At the r2SCAN meta-GGA level, intermetallic BaRh<sub>2</sub>IrGa<sub>4</sub> [R-3m] shows an electrons per atom (filled shells, Ga 4s) of 1.1, a band centre from the Fermi level (filled shells, Ga 4s) of -6.84 eV, an electrons per atom (filled shells, Ga 4p) of 2.2 and a band centre from the Fermi level (filled shells, Ga 4p) of -3.55 eV.
At the r2SCAN meta-GGA level, CdO (cadmium oxide) [P6<sub>3</sub>/m] shows an electrons per atom (filled shells, Cd 4d) of 9.9, a band centre from the valence band top (filled shells, Cd 4d) of -6.54 eV, an electrons per atom (filled shells, O 2p) of 5.3 and a band centre from the valence band top (filled shells, O 2p) of -1.89 eV.
At the r2SCAN meta-GGA level, Sr<sub>4</sub>Hf<sub>3</sub>SnO<sub>12</sub> (strontium hafnium tin oxide) [P-1] shows an electrons per atom (filled shells, Hf 5d) of 1.8, a band centre from the valence band top (filled shells, Hf 5d) of -2.64 eV, an electrons per atom (filled shells, Sn 5s) of 0.6, a band centre from the valence band top (filled shells, Sn 5s) of -6.06 eV, an electrons per atom (filled shells, Sn 5p) of 0.9 and a band centre from the valence band top (filled shells, Sn 5p) of -3.55 eV.
According to r2SCAN meta-GGA, Cr<sub>5</sub>Rh<sub>6</sub>As (chromium rhodium arsenide) [Immm] has an electrons per atom (filled shells, Cr 3d) of 4.9, a band centre from the Fermi level (filled shells, Cr 3d) of -2.03 eV, an electrons per atom (filled shells, Rh 4d) of 8.3, a band centre from the Fermi level (filled shells, Rh 4d) of -2.93 eV, an electrons per atom (filled shells, As 4s) of 1.6 and a band centre from the Fermi level (filled shells, As 4s) of -12.31 eV.
At the r2SCAN meta-GGA level, SmNiGe [Pnma] shows an electrons per atom (filled shells, Sm 5d) of 2.3, a band centre from the Fermi level (filled shells, Sm 5d) of -2.46 eV, an electrons per atom (filled shells, Ni 3d) of 8.8, a band centre from the Fermi level (filled shells, Ni 3d) of -1.71 eV, an electrons per atom (filled shells, Ge 4s) of 1.4 and a band centre from the Fermi level (filled shells, Ge 4s) of -8.72 eV.
According to r2SCAN meta-GGA, intermetallic TiFe<sub>6</sub>Al<sub>5</sub> [C2/m] has an electrons per atom (filled shells, Ti 3d) of 2.9, a band centre from the Fermi level (filled shells, Ti 3d) of -2.16 eV, an electrons per atom (filled shells, Fe 3d) of 7.0, a band centre from the Fermi level (filled shells, Fe 3d) of -2.08 eV, an electrons per atom (filled shells, Al 3p) of 2.4 and a band centre from the Fermi level (filled shells, Al 3p) of -3.89 eV.
According to r2SCAN+U, γ-cobalt orthosilicate has an electrons per atom (filled shells, Co 3d) of 7.2, a band centre from the valence band top (filled shells, Co 3d) of -2.91 eV, an electrons per atom (filled shells, Si 3p) of 0.9, a band centre from the valence band top (filled shells, Si 3p) of -5.53 eV, an electrons per atom (filled shells, O 2p) of 5.2 and a band centre from the valence band top (filled shells, O 2p) of -3.99 eV.
At the r2SCAN meta-GGA level, BaIr2GaGe [P4/nmm] shows an electrons per atom (filled shells, Ba 5p) of 5.9, a band centre from the Fermi level (filled shells, Ba 5p) of -13.08 eV, an electrons per atom (filled shells, Ir 5d) of 8.2, a band centre from the Fermi level (filled shells, Ir 5d) of -2.65 eV, an electrons per atom (filled shells, Ga 4s) of 1.3 and a band centre from the Fermi level (filled shells, Ga 4s) of -6.69 eV.
According to r2SCAN+rVV10, C11H12CuMoN2O9P2 [P-1] has an electrons per atom (filled shells, O 2p) of 4.9 and a band centre from the valence band top (filled shells, O 2p) of -3.44 eV.
According to r2SCAN meta-GGA, intermetallic V<sub>2</sub>Mo<sub>2</sub>Al [C2/m] has an electrons per atom (filled shells, V 3d) of 3.9, a band centre from the Fermi level (filled shells, V 3d) of -1.47 eV, an electrons per atom (filled shells, Mo 4d) of 5.3, a band centre from the Fermi level (filled shells, Mo 4d) of -2.59 eV, an electrons per atom (filled shells, Al 3p) of 2.5 and a band centre from the Fermi level (filled shells, Al 3p) of -3.19 eV.
At the r2SCAN+U level, Ba1 C1 Cu1 F2 O3 [P6<sub>3</sub>/m] shows an electrons per atom (filled shells, Ba 5p) of 6.0, a band centre from the valence band top (filled shells, Ba 5p) of -10.61 eV, an electrons per atom (filled shells, Cu 3d) of 9.1, a band centre from the valence band top (filled shells, Cu 3d) of -3.43 eV, an electrons per atom (filled shells, C 2p) of 1.4 and a band centre from the valence band top (filled shells, C 2p) of -6.32 eV.
At the r2SCAN meta-GGA level, YPd3Sb2 [C2/m] shows an electrons per atom (filled shells, Y 4d) of 2.0, a band centre from the Fermi level (filled shells, Y 4d) of -2.62 eV, an electrons per atom (filled shells, Pd 4d) of 9.4, a band centre from the Fermi level (filled shells, Pd 4d) of -3.38 eV, an electrons per atom (filled shells, Sb 5s) of 1.5 and a band centre from the Fermi level (filled shells, Sb 5s) of -10.37 eV.
At the r2SCAN+rVV10 level, Bi1 Ge1 La3 [Cmcm] shows an electrons per atom (filled shells, La 5d) of 2.1, a band centre from the Fermi level (filled shells, La 5d) of -1.71 eV, an electrons per atom (filled shells, La 4f) of 0.1, a band centre from the Fermi level (filled shells, La 4f) of -1.39 eV, an electrons per atom (filled shells, Ge 4s) of 1.3 and a band centre from the Fermi level (filled shells, Ge 4s) of -7.83 eV.
According to r2SCAN meta-GGA, intermetallic Ce<sub>6</sub>PuCoTl<sub>2</sub> [Fm-3m] has an electrons per atom (filled shells, Tl 6p) of 2.0 and a band centre from the Fermi level (filled shells, Tl 6p) of -0.89 eV.
At the r2SCAN meta-GGA level, intermetallic Hf<sub>6</sub>Rh<sub>5</sub>Zn [Immm] shows an electrons per atom (filled shells, Hf 5d) of 2.9, a band centre from the Fermi level (filled shells, Hf 5d) of -2.98 eV, an electrons per atom (filled shells, Rh 4d) of 8.3, a band centre from the Fermi level (filled shells, Rh 4d) of -3.32 eV, an electrons per atom (filled shells, Zn 3d) of 9.9 and a band centre from the Fermi level (filled shells, Zn 3d) of -7.68 eV.
At the r2SCAN+rVV10 level, Cr<sub>3</sub>RhTe<sub>8</sub> (chromium rhodium telluride) [R-3m] shows an electrons per atom (filled shells, Te 5p) of 4.2 and a band centre from the Fermi level (filled shells, Te 5p) of -2.57 eV.
At the r2SCAN meta-GGA level, La<sub>4</sub>Ir<sub>2</sub>Sn<sub>3</sub>Ge<sub>2</sub> (lanthanum iridium tin germanide) [C2/m] shows an electrons per atom (filled shells, Ge 4p) of 2.7 and a band centre from the Fermi level (filled shells, Ge 4p) of -2.90 eV.
According to r2SCAN meta-GGA, chalcopyrite silver gallium selenide [I-42d] has an electrons per atom (filled shells, Ag 4d) of 9.9, a band centre from the valence band top (filled shells, Ag 4d) of -3.21 eV, an electrons per atom (filled shells, Ga 4s) of 1.0, a band centre from the valence band top (filled shells, Ga 4s) of -7.52 eV, an electrons per atom (filled shells, Ga 4p) of 1.7 and an electrons per atom (filled shells, Se 4p) of 4.6.
At the r2SCAN meta-GGA level, As1 P2 Zr4 [Cmcm] shows an electrons per atom (filled shells, Zr 4d) of 3.2, a band centre from the Fermi level (filled shells, Zr 4d) of -2.72 eV, an electrons per atom (filled shells, As 4s) of 1.5, a band centre from the Fermi level (filled shells, As 4s) of -11.83 eV, an electrons per atom (filled shells, As 4p) of 3.8 and a band centre from the Fermi level (filled shells, As 4p) of -3.92 eV.
According to r2SCAN meta-GGA, intermetallic MoCo<sub>3</sub>Al<sub>2</sub> [P4/mmm] has an electrons per atom (filled shells, Mo 4d) of 5.3, a band centre from the Fermi level (filled shells, Mo 4d) of -2.96 eV, an electrons per atom (filled shells, Co 3d) of 7.9, a band centre from the Fermi level (filled shells, Co 3d) of -2.41 eV, an electrons per atom (filled shells, Al 3p) of 2.4 and a band centre from the Fermi level (filled shells, Al 3p) of -4.40 eV.
According to r2SCAN meta-GGA, CoPd<sub>5</sub>As (cobalt palladium arsenide) [P4/mmm] has an electrons per atom (filled shells, As 4p) of 3.4 and a band centre from the Fermi level (filled shells, As 4p) of -4.93 eV.
According to r2SCAN+rVV10, I2 Pd1 Se1 [P-1] has an electrons per atom (filled shells, Pd 4d) of 9.0, a band centre from the valence band top (filled shells, Pd 4d) of -2.50 eV, an electrons per atom (filled shells, Se 4p) of 4.1, a band centre from the valence band top (filled shells, Se 4p) of -3.67 eV, an electrons per atom (filled shells, I 5p) of 5.1 and a band centre from the valence band top (filled shells, I 5p) of -2.33 eV.
According to r2SCAN meta-GGA, C1 Fe2 La1 Si1 [Cmcm] has an electrons per atom (filled shells, La 5d) of 2.3, an electrons per atom (filled shells, La 4f) of 0.2, a band centre from the Fermi level (filled shells, La 4f) of -2.10 eV, an electrons per atom (filled shells, Fe 3d) of 6.7, a band centre from the Fermi level (filled shells, Fe 3d) of -2.72 eV and an electrons per atom (filled shells, Si 3p) of 3.1.
According to r2SCAN meta-GGA, intermetallic Hf<sub>6</sub>Pt<sub>7</sub>Al<sub>16</sub> [Fm-3m] has an electrons per atom (filled shells, Hf 5d) of 3.2, a band centre from the Fermi level (filled shells, Hf 5d) of -2.04 eV, an electrons per atom (filled shells, Pt 5d) of 9.0, a band centre from the Fermi level (filled shells, Pt 5d) of -4.85 eV, an electrons per atom (filled shells, Al 3p) of 2.3 and a band centre from the Fermi level (filled shells, Al 3p) of -4.31 eV.